Calculated properties

Q: What does SevenNet-l3i5 (machine-learned potential) give for AuCuNi4Sn2 (Amm2) (+0.5% uniaxial strain along [100])?
A: The energy relative to the unstrained cell is 0.113 meV/atom and the uniaxial stress, positive in tension is 0.494 GPa.

Q: What does PET-OMat-S (machine-learned potential) give for AgS2Sb (Pmmm) (+1.6% biaxial strain in the (001) plane)?
A: The energy relative to the unstrained cell is 1.955 meV/atom and the mean in-plane stress, positive in tension is 0.766 GPa.

Task: estimate the PBEsol result for Ge3SiO8 (P2) (-1.5% biaxial strain in the (100) plane).
Answer: energy relative to the unstrained cell 6.526 meV/atom and mean in-plane stress, positive in tension -7.615 GPa

Q: What does PET-OMAD-S (machine-learned potential) give for Hf2Ti5N7 (Immm) (-3.6% biaxial strain in the (001) plane, other dimensions held)?
A: The energy relative to the unstrained cell is 54.75 meV/atom and the mean in-plane stress, positive in tension is -26.89 GPa.

Q: What does MACE-MPA-0 (machine-learned potential) give for MgAu2Al (P63/mmc) (-2% uniaxial strain along [0001])?
A: The energy relative to the unstrained cell is 2.325 meV/atom and the uniaxial stress, positive in tension is -2.151 GPa.

Q: What does GFN1-xTB (tight binding) give for Se7TeW4 (P3m1) (-4.5% biaxial strain in the (0001) plane, other dimensions held)?
A: The energy relative to the unstrained cell is 55.35 meV/atom and the mean in-plane stress, positive in tension is -11.69 GPa.

Q: What does MACE-MPA-0 (machine-learned potential) give for AlGa2InO6 (Cm) (+1% uniaxial strain along [001])?
A: The energy relative to the unstrained cell is 0.765 meV/atom and the uniaxial stress, positive in tension is 2.123 GPa.

Q: What does PBEsol give for a nanosheet of Ba3O4Sn (+2% uniaxial strain along a shortest lattice vector, other dimensions held)?
A: The energy relative to the unstrained cell is 1.221 meV/atom and the uniaxial stress, positive in tension is 0.562 N/m.

Task: estimate the SevenNet-0 (machine-learned potential) result for VO2 (I4/mmm) (+1% uniaxial strain along [001]).
Answer: energy relative to the unstrained cell 0.277 meV/atom and uniaxial stress, positive in tension 0.358 GPa

Task: estimate the PBE result for CuPt-ordered AsGa2P (R3m) (+1.5% uniaxial strain along [0001]).
Answer: energy relative to the unstrained cell 1.903 meV/atom and uniaxial stress, positive in tension 1.974 GPa

Task: estimate the PW91 result for příbramite (CuSbSe2) (-2% biaxial strain in the (010) plane).
Answer: energy relative to the unstrained cell 4.638 meV/atom and mean in-plane stress, positive in tension -1.507 GPa

Q: What does WC give for BiS2Tl (R-3m) (+1.5% biaxial strain in the (0001) plane, other dimensions held)?
A: The energy relative to the unstrained cell is 3.870 meV/atom and the mean in-plane stress, positive in tension is 1.633 GPa.

Q: What does PBEsol give for Ga2InN6Sc3 (Cm) (+1.5% biaxial strain in the (001) plane)?
A: The energy relative to the unstrained cell is 3.991 meV/atom and the mean in-plane stress, positive in tension is 3.757 GPa.

Q: What does PBEsol give for GeSeSnTe (P4mm) (+1.5% uniaxial strain along [100])?
A: The energy relative to the unstrained cell is 0.900 meV/atom and the uniaxial stress, positive in tension is 0.721 GPa.

Task: estimate the MACE-MPA-0+D3(BJ) (machine-learned potential) result for beta-Ga2O3 (+4.5% biaxial strain in the (001) plane).
Answer: energy relative to the unstrained cell 41.59 meV/atom and mean in-plane stress, positive in tension 13.11 GPa

Q: What does MACE-MPA-0 (machine-learned potential) give for tetragonal O2Zr (-3.6% biaxial strain in the (110) plane, other dimensions held)?
A: The energy relative to the unstrained cell is 46.30 meV/atom and the mean in-plane stress, positive in tension is -19.45 GPa.

Q: What does r2SCAN give for As2Ga3InSb2 (Amm2) (+4.5% biaxial strain in the (010) plane, other dimensions held)?
A: The energy relative to the unstrained cell is 41.46 meV/atom and the mean in-plane stress, positive in tension is 4.958 GPa.

Task: estimate the MACE-MPA-0 (machine-learned potential) result for K2PbSiTe4 (C2/m) (-1.5% biaxial strain in the (001) plane).
Answer: energy relative to the unstrained cell 2.380 meV/atom and mean in-plane stress, positive in tension -0.765 GPa

Task: estimate the SevenNet-0 (machine-learned potential) result for CHf2Si (R-3m) (-2% biaxial strain in the (0001) plane).
Answer: energy relative to the unstrained cell 8.940 meV/atom and mean in-plane stress, positive in tension -4.588 GPa

Task: estimate the PET-MAD-S 1.6+D3(BJ) (machine-learned potential) result for GeSiO4 (P21/c) (+1.5% uniaxial strain along [001]).
Answer: energy relative to the unstrained cell 2.095 meV/atom and uniaxial stress, positive in tension 5.258 GPa

Q: What does r2SCAN give for Br2CsISn perovskite (P4/mmm) (-2% uniaxial strain along [110])?
A: The energy relative to the unstrained cell is 1.343 meV/atom and the uniaxial stress, positive in tension is -0.484 GPa.

Q: What does r2SCAN give for NiSc (Pm-3m) (-1.5% biaxial strain in the (001) plane) (remark: doubtful)?
A: The energy relative to the unstrained cell is 5.001 meV/atom.

Task: estimate the PBE result for SbNb2AsO10 (Pm) (+2.4% biaxial strain in the (001) plane).
Answer: energy relative to the unstrained cell 13.44 meV/atom and mean in-plane stress, positive in tension 6.866 GPa

Task: estimate the SevenNet-l3i5 (machine-learned potential) result for Na3Nb2O9Ta (P-3m1) (+2% biaxial strain in the (0001) plane).
Answer: energy relative to the unstrained cell 8.479 meV/atom and mean in-plane stress, positive in tension 5.296 GPa

Task: estimate the MACE-MPA-0+D3(BJ) (machine-learned potential) result for tetragonal O3PbTi (+2.4% biaxial strain in the (001) plane).
Answer: energy relative to the unstrained cell 6.957 meV/atom and mean in-plane stress, positive in tension 4.104 GPa

Task: estimate the PBEsol result for O4TiZr (Pmma) (-3% biaxial strain in the (001) plane).
Answer: energy relative to the unstrained cell 19.73 meV/atom and mean in-plane stress, positive in tension -8.048 GPa

Task: estimate the LDA result for Mo2S2SeTe (P3m1) (+0.5% biaxial strain in the (0001) plane).
Answer: energy relative to the unstrained cell 0.701 meV/atom and mean in-plane stress, positive in tension 1.180 GPa

Q: What does PBEsol give for Te5Se7 (P1) (-2% biaxial strain in the (001) plane)?
A: The energy relative to the unstrained cell is 4.343 meV/atom and the mean in-plane stress, positive in tension is -1.200 GPa.

Q: What does revPBE give for wurtzite AsIn (-4.5% biaxial strain in the (0001) plane, other dimensions held)?
A: The energy relative to the unstrained cell is 50.64 meV/atom and the mean in-plane stress, positive in tension is -6.347 GPa.

Q: What does PET-OMAD-S (machine-learned potential) give for Y5Si3 (P63/mcm) (-0.5% uniaxial strain along [0001])?
A: The energy relative to the unstrained cell is 0.180 meV/atom and the uniaxial stress, positive in tension is -0.472 GPa.

Q: What does PET-OMAD-S (machine-learned potential) give for La2NP (R-3m) (+1% biaxial strain in the (0001) plane, other dimensions held)?
A: The energy relative to the unstrained cell is 2.886 meV/atom and the mean in-plane stress, positive in tension is 2.020 GPa.

Task: estimate the LDA result for vacancy-ordered double perovskite Cl6Cs2Sn (Fm-3m) (+2.4% uniaxial strain along [001]).
Answer: energy relative to the unstrained cell 0.941 meV/atom and uniaxial stress, positive in tension 0.455 GPa